Simulation summary

With r2SCAN+U, we obtain for monoclinic Np3AcTl2O12 [C2/m] an electrons per atom (filled shells, O 2p) of 4.5 and a band centre from the valence band top (filled shells, O 2p) of -2.27 eV.

With r²SCAN, we obtain for tetragonal Zn4NbZr3 [P4/mmm] an electrons per atom (filled shells, Zr 4d) of 3.5, a band centre from the Fermi level (filled shells, Zr 4d) of -1.78 eV, an electrons per atom (filled shells, Nb 4d) of 4.8, a band centre from the Fermi level (filled shells, Nb 4d) of -1.92 eV, an electrons per atom (filled shells, Zn 3d) of 9.9 and a band centre from the Fermi level (filled shells, Zn 3d) of -7.34 eV.

Calculations on triclinic C6H14N2O10 [P-1] with r2SCAN+rVV10 yield an electrons per atom (filled shells, N 2p) of 1.9 and a band centre from the valence band top (filled shells, N 2p) of -7.69 eV.

Calculations on rhombohedral Sc3MnSe6 [R-3] with r²SCAN yield an electrons per atom (filled shells, Mn 3d) of 5.3, a band centre from the valence band top (filled shells, Mn 3d) of -3.18 eV, an electrons per atom (filled shells, Sc 3d) of 1.6, an electrons per atom (filled shells, Se 4p) of 4.8 and a band centre from the valence band top (filled shells, Se 4p) of -2.59 eV.

With r2SCAN+rVV10, we obtain for orthorhombic AuYSrTe2Se [Cmcm] an electrons per atom (filled shells, Y 4d) of 1.9, an electrons per atom (filled shells, Au 5d) of 9.7, a band centre from the valence band top (filled shells, Au 5d) of -4.26 eV, an electrons per atom (filled shells, Te 5s) of 1.8, a band centre from the valence band top (filled shells, Te 5s) of -11.18 eV and an electrons per atom (filled shells, Te 5p) of 4.8.

With r²SCAN, we obtain for orthorhombic GaIn4Sr [Cmcm] an electrons per atom (filled shells, In 5s) of 1.3, a band centre from the Fermi level (filled shells, In 5s) of -5.02 eV, an electrons per atom (filled shells, In 5p) of 1.9, a band centre from the Fermi level (filled shells, In 5p) of -3.24 eV, an electrons per atom (filled shells, Ga 4s) of 1.2 and a band centre from the Fermi level (filled shells, Ga 4s) of -6.26 eV.

Calculations on Ga2CrTe4 [P-3m1] with r2SCAN+rVV10 yield an electrons per atom (filled shells, Ga 4s) of 1.2, a band centre from the Fermi level (filled shells, Ga 4s) of -7.87 eV, an electrons per atom (filled shells, Ga 4p) of 1.8, an electrons per atom (filled shells, Cr 3d) of 4.9, a band centre from the Fermi level (filled shells, Cr 3d) of -2.44 eV and an electrons per atom (filled shells, Te 5s) of 1.7.

Calculations on monoclinic PaLaRb2S4 [P2/m] with r2SCAN+rVV10 yield an electrons per atom (filled shells, Pa 5f) of 1.9, a band centre from the Fermi level (filled shells, Pa 5f) of -1.03 eV, an electrons per atom (filled shells, S 3p) of 4.7 and a band centre from the Fermi level (filled shells, S 3p) of -4.03 eV.

Calculations on orthorhombic IrRhLa [Imma] with r²SCAN yield an electrons per atom (filled shells, Ir 5d) of 7.9 and a band centre from the Fermi level (filled shells, Ir 5d) of -2.61 eV.

Calculations on tetragonal TiNF [P4/nmm] with r²SCAN yield an electrons per atom (filled shells, Ti 3d) of 2.0, a band centre from the valence band top (filled shells, Ti 3d) of -3.64 eV, an electrons per atom (filled shells, N 2p) of 4.1, a band centre from the valence band top (filled shells, N 2p) of -2.78 eV, an electrons per atom (filled shells, F 2p) of 5.5 and a band centre from the valence band top (filled shells, F 2p) of -4.71 eV.

Calculations on monoclinic Pu2MnK3Se6 [C2/m] with r2SCAN+rVV10 yield an electrons per atom (filled shells, K 3p) of 6.0, a band centre from the Fermi level (filled shells, K 3p) of -14.11 eV, an electrons per atom (filled shells, Mn 3d) of 5.3, a band centre from the Fermi level (filled shells, Mn 3d) of -3.32 eV, an electrons per atom (filled shells, Pu 6d) of 2.2 and an electrons per atom (filled shells, Pu 5f) of 5.2.

Calculations on Pd3ZnSb8 [R-3] with r²SCAN yield an electrons per atom (filled shells, Sb 5p) of 3.3 and a band centre from the Fermi level (filled shells, Sb 5p) of -3.03 eV.

Calculations on monoclinic ZnPd8P2 [C2/m] with r²SCAN yield an electrons per atom (filled shells, Pd 4d) of 9.3, a band centre from the Fermi level (filled shells, Pd 4d) of -3.09 eV, an electrons per atom (filled shells, Zn 3d) of 10, a band centre from the Fermi level (filled shells, Zn 3d) of -7.03 eV, an electrons per atom (filled shells, P 3p) of 3.4 and a band centre from the Fermi level (filled shells, P 3p) of -5.56 eV.

With r2SCAN+rVV10, we obtain for C13H12N4O [P21] an electrons per atom (filled shells, N 2p) of 3.4 and a band centre from the valence band top (filled shells, N 2p) of -4.07 eV.

Calculations on monoclinic Cr2Nb4C3P3 [C2/c] with r²SCAN yield an electrons per atom (filled shells, Nb 4d) of 4.1, an electrons per atom (filled shells, Cr 3d) of 5.0, a band centre from the Fermi level (filled shells, Cr 3d) of -2.74 eV, an electrons per atom (filled shells, C 2p) of 3.2, a band centre from the Fermi level (filled shells, C 2p) of -4.47 eV and an electrons per atom (filled shells, P 3p) of 3.6.

Calculations on trigonal Sn2FeSr3O9 [P-3m1] with r2SCAN+U yield an electrons per atom (filled shells, O 2p) of 5.2 and a band centre from the Fermi level (filled shells, O 2p) of -2.42 eV.

Calculations on Ca2ZnN [Cmcm] with r²SCAN yield an electrons per atom (filled shells, Zn 3d) of 10, a band centre from the Fermi level (filled shells, Zn 3d) of -7.32 eV, an electrons per atom (filled shells, N 2p) of 4.9 and a band centre from the Fermi level (filled shells, N 2p) of -1.66 eV.

With r²SCAN, we obtain for orthorhombic AuAgSr4N2 [Amm2] an electrons per atom (filled shells, Ag 4d) of 9.9, a band centre from the Fermi level (filled shells, Ag 4d) of -4.69 eV, an electrons per atom (filled shells, Au 5d) of 9.9, a band centre from the Fermi level (filled shells, Au 5d) of -4.15 eV, an electrons per atom (filled shells, N 2p) of 4.8 and a band centre from the Fermi level (filled shells, N 2p) of -1.07 eV.

Calculations on orthorhombic AcSr3Sb2N [Immm] with r2SCAN+rVV10 yield an electrons per atom (filled shells, Ac 6d) of 2.0, a band centre from the valence band top (filled shells, Ac 6d) of -2.47 eV, an electrons per atom (filled shells, Ac 5f) of 0.6, a band centre from the valence band top (filled shells, Ac 5f) of -2.14 eV, an electrons per atom (filled shells, Sb 5s) of 1.7 and a band centre from the valence band top (filled shells, Sb 5s) of -8.53 eV.

With r²SCAN, we obtain for Ti2P [Pnma] an electrons per atom (filled shells, Ti 3d) of 3.1, a band centre from the Fermi level (filled shells, Ti 3d) of -1.59 eV, an electrons per atom (filled shells, P 3p) of 3.9 and a band centre from the Fermi level (filled shells, P 3p) of -4.18 eV.

Calculations on monoclinic C7H4Cl4FGaO [P21/m] with r2SCAN+rVV10 yield an electrons per atom (filled shells, C 2p) of 2.6, a band centre from the valence band top (filled shells, C 2p) of -4.43 eV, an electrons per atom (filled shells, O 2p) of 4.5, a band centre from the valence band top (filled shells, O 2p) of -4.55 eV, an electrons per atom (filled shells, Cl 3p) of 5.3 and a band centre from the valence band top (filled shells, Cl 3p) of -1.62 eV.

With r²SCAN, we obtain for half-Heusler PtMnSb an electrons per atom (filled shells, Mn 3d) of 5.5, a band centre from the Fermi level (filled shells, Mn 3d) of -3.11 eV, an electrons per atom (filled shells, Pt 5d) of 9.1, a band centre from the Fermi level (filled shells, Pt 5d) of -3.97 eV, an electrons per atom (filled shells, Sb 5s) of 1.7 and a band centre from the Fermi level (filled shells, Sb 5s) of -10.05 eV.

With r²SCAN, we obtain for tetragonal Pt2V5Ta [P-4m2] an electrons per atom (filled shells, Ta 5d) of 4.1, a band centre from the Fermi level (filled shells, Ta 5d) of -2.70 eV, an electrons per atom (filled shells, V 3d) of 3.9, a band centre from the Fermi level (filled shells, V 3d) of -1.73 eV, an electrons per atom (filled shells, Pt 5d) of 8.7 and a band centre from the Fermi level (filled shells, Pt 5d) of -4.70 eV.

Calculations on monoclinic In2Ge3Br8 [C2/m] with r2SCAN+rVV10 yield an electrons per atom (filled shells, In 5s) of 1.9, a band centre from the valence band top (filled shells, In 5s) of -2.79 eV, an electrons per atom (filled shells, In 5p) of 0.8, an electrons per atom (filled shells, Ge 4s) of 2.0, a band centre from the valence band top (filled shells, Ge 4s) of -6.79 eV and an electrons per atom (filled shells, Ge 4p) of 1.6.

Calculations on tetragonal In8PdCe2 [P4/mmm] with r²SCAN yield an electrons per atom (filled shells, In 5s) of 1.1, a band centre from the Fermi level (filled shells, In 5s) of -5.48 eV, an electrons per atom (filled shells, In 5p) of 1.8 and a band centre from the Fermi level (filled shells, In 5p) of -2.92 eV.

Calculations on tetragonal RuCo4Zr5 [P4/mmm] with r²SCAN yield an electrons per atom (filled shells, Zr 4d) of 3.1, a band centre from the Fermi level (filled shells, Zr 4d) of -2.47 eV, an electrons per atom (filled shells, Co 3d) of 7.7, a band centre from the Fermi level (filled shells, Co 3d) of -2.45 eV, an electrons per atom (filled shells, Ru 4d) of 7.4 and a band centre from the Fermi level (filled shells, Ru 4d) of -2.71 eV.

Calculations on Sc6Rh5Ag [Immm] with r²SCAN yield an electrons per atom (filled shells, Sc 3d) of 1.8, a band centre from the Fermi level (filled shells, Sc 3d) of -2.54 eV, an electrons per atom (filled shells, Rh 4d) of 8.4, a band centre from the Fermi level (filled shells, Rh 4d) of -2.87 eV, an electrons per atom (filled shells, Ag 4d) of 9.7 and a band centre from the Fermi level (filled shells, Ag 4d) of -5.86 eV.

Calculations on tetragonal Hf2Zn2BaO7 [I4/mmm] with r²SCAN yield an electrons per atom (filled shells, Ba 5p) of 5.9, a band centre from the valence band top (filled shells, Ba 5p) of -10.97 eV, an electrons per atom (filled shells, Zn 3d) of 9.9, a band centre from the valence band top (filled shells, Zn 3d) of -4.85 eV, an electrons per atom (filled shells, Hf 5d) of 1.8 and a band centre from the valence band top (filled shells, Hf 5d) of -3.36 eV.

Calculations on hexagonal Al3CuZr2 [P6/mmm] with r²SCAN yield an electrons per atom (filled shells, Zr 4d) of 3.2, a band centre from the Fermi level (filled shells, Zr 4d) of -2.02 eV, an electrons per atom (filled shells, Cu 3d) of 9.7, a band centre from the Fermi level (filled shells, Cu 3d) of -3.33 eV, an electrons per atom (filled shells, Al 3p) of 2.3 and a band centre from the Fermi level (filled shells, Al 3p) of -3.01 eV.

Calculations on monoclinic Sr3B2S6 [C2/c] with r²SCAN yield an electrons per atom (filled shells, B 2p) of 2.3, an electrons per atom (filled shells, S 3p) of 4.9 and a band centre from the valence band top (filled shells, S 3p) of -2.30 eV.

Calculations on monoclinic AlGa3Zn4 [C2/m] with r²SCAN yield an electrons per atom (filled shells, Al 3p) of 2.5 and a band centre from the Fermi level (filled shells, Al 3p) of -3.68 eV.

With r2SCAN+rVV10, we obtain for triclinic C12H10Cl2HgN2O4 [P-1] an electrons per atom (filled shells, C 2p) of 2.5, a band centre from the valence band top (filled shells, C 2p) of -5.52 eV, an electrons per atom (filled shells, O 2p) of 4.5, a band centre from the valence band top (filled shells, O 2p) of -4.87 eV, an electrons per atom (filled shells, Cl 3p) of 5.6 and a band centre from the valence band top (filled shells, Cl 3p) of -1.41 eV.